Calculated properties

We ran GGA-PBEsol on HfAlB4 (space group Pmmm) and found that its volume per atom is 9 Å^3/atom.

Measurements on Pd (Fm-3m) at ambient pressure find a bulk modulus of 180.8 GPa (300 K). When Pd (space group Fm-3m) (at 8 GPa) is calculated with PET-OMAD-S (machine-learned potential), the bulk modulus K is 230 GPa.